Calculated properties

Compound  Space group  System  Method  Remark  Result
MnSeF  P3m1  -  rev-vdW-DF2  -  density of electronic states g(E) within roughly 0.4 eV on either side of the Fermi level 0.407 states/eV per atom; electron spin polarization in an energy window around EF 69.51 %; largest on-site spin moment 3.892 μ_B
trigonal Ir2Pt  P-3m1, trigonal  nickel replacing platinum, 1 out of 9  HSE  -  density of electronic states g(E) within roughly 0.4 eV on either side of the Fermi level 0.807 states/eV per atom
cubic Ca6Sn2O  Fm-3m, cubic  -  revTPSS  -  computed direct gap Eg,dir 0.343 eV
tetragonal CoPt2Rh12  I4/m, tetragonal  -  r²SCAN  -  net magnetization 0.25 Bohr magnetons per atom
monoclinic HfSn3O8  Cm, monoclinic  niobium replacing tin (site 1 of 3), 1 out of 9  r2SCAN+D3(BJ)  doubtful: a missing or small moment may come from starting with too little spin, or none  substitution energy E_sub -1.82 eV
TcP3  Pnma  (010) surface, 4.6 Å film  r²SCAN  doubtful: the gap is so narrow that the bands may be crossed or inverted  computed direct gap Eg,dir 0.290 eV
monoclinic Rb2VF2Cl4(110) surface  C2/m, monoclinic  22.4 Å slab  r²SCAN  -  net magnetization 0.11 Bohr magnetons per atom
KBaSb  P31m  -  DD-r2SCANH  -  computed largest energy gap near the Fermi level 1.581 eV; computed electronic gap between occupied and empty levels 1.581 eV
orthorhombic ordered RhMo0.5W0.5O5  Pmm2, orthorhombic  -  DFT-LDA  -  density of electronic states g(E) within roughly 0.4 eV on either side of the Fermi level 0.368 states/eV per atom; largest on-site spin moment 0.000 μ_B
monoclinic Nb2Ti3C5(100) surface  C2/m, monoclinic  13.3 Å slab  r2SCAN+SOC  -  workfunction 3.88 eV
ScAuIn  -  (11-20) thin film, thickness ≈ 9 Å, Al substituted for the outermost In  GGA-PBEsol  -  average nearest-neighbor distance 2.716 angstrom; thickness excluding van der Waals radii 7.253 angstrom; nearest-neighbour distance from a substitution site to the rest of the slab 2.607 angstrom
cubic VCo3Se4  P-43m, cubic  -  GGA-PBEsol  -  computed electronic gap between occupied and empty levels 0.000 eV
cubic Cr3Ge  Pm-3n, cubic  arsenic replacing germanium, 1 out of 8  HSE  -  density of electronic states g(E) within roughly 0.4 eV on either side of the Fermi level 0.515 states/eV per atom
Ga2BN3  Imm2  neutral N vacancy (next to 1 B), 30-atom cell  r2SCAN+D3(BJ)  -  M_tot per cell 1 μ_B; largest on-site spin moment 0.222 μ_B
monoclinic Sr2RuCuZn6  C2/m, monoclinic  -  MS-B86bl  -  density of electronic states g(E) within roughly 0.4 eV on either side of the Fermi level 0.441 states/eV per atom
rhombohedral Nb4W3  R-3m, rhombohedral  molybdenum replacing niobium (next to 5 Nb and 3 W), 1 out of 16  HSE  -  density of electronic states g(E) within roughly 0.4 eV on either side of the Fermi level 0.662 states/eV per atom
ordered Ta2Ge0.5Si0.5  -  (101) thin film, thickness ≈ 8 Å  r²SCAN  -  workfunction 4.05 eV
monoclinic PdAu2Sn4(010) surface  C2/m, monoclinic  10.4 Å slab  r²SCAN  -  density of electronic states g(E) within roughly 0.2 eV on either side of the Fermi level 0.416 states/eV per atom
hexagonal Nb6FeAs2(10-10) surface  P-62m, hexagonal  12.2 Å slab  r²SCAN  -  computed energy gap 0.00 eV
Nb2MoW3Cr2N4  I4mm  -  SevenNet-l3i5 (machine-learned potential)  -  volume per atom 12.1 A^3/atom
AlPSiS  -  nanosheet  vdW-DF-cx  doubtful  IP 6.32 eV
Al2PAs  Pca21  -  r²SCAN  -  heat of formation -0.50 eV atom⁻¹
rhombohedral LaPt4Zn2Al(10-10) surface  R-3m, rhombohedral  3.7 Å slab  HSE  doubtful: it includes the strain energy of another functional's geometry  specific surface energy 1.32 J/m²
Sc6AlSn  P4/mmm  neutral Al-on-Sn antisite, 32-atom cell  MS0  -  density of electronic states g(E) within roughly 0.4 eV on either side of the Fermi level 1.359 states/eV per atom
KOsOBr4  C2/m  sheet, 2 layers  DFT-LDA  doubtful  net magnetization 0.00 Bohr magnetons per atom
tetragonal Ca3PClI2  P4/mmm, tetragonal  -  PET-OMAD-S (machine-learned potential)  -  heat of formation -1.67 eV atom⁻¹
NbFe2In  Fm-3m  (110) surface, 4.3 Å film  DFT-LDA  doubtful: it includes the strain energy of another functional's geometry  specific surface energy 2.41 J/m²
cubic Pt7Ge  Fm-3m, cubic  neutral germanium antisite on the platinum site (next to 12 Pt), 32-site supercell  HSE  -  density of electronic states g(E) within roughly 0.4 eV on either side of the Fermi level 0.636 states/eV per atom
rhombohedral BaCaCuAl  R3m, rhombohedral  indium replacing aluminum, 1 out of 7  HSE  -  density of electronic states g(E) within roughly 0.4 eV on either side of the Fermi level 0.750 states/eV per atom
tetragonal Cr2CoB2  P4/mbm, tetragonal  neutral cobalt vacancy, 40-site supercell, all Δμ = 0 relative to the elemental phases  MACE-MPA-0 (machine-learned potential)  -  defect formation enthalpy ΔHf 2.10 eV
AlBAs2  R3m  -  DFT-LDA  doubtful: it includes the strain energy of another functional's geometry  heat of formation -0.02 eV atom⁻¹
chalcopyrite CdSnAs2  -  cobalt replacing cadmium, 1 out of 8  r²SCAN  -  substitution energy E_sub 1.57 eV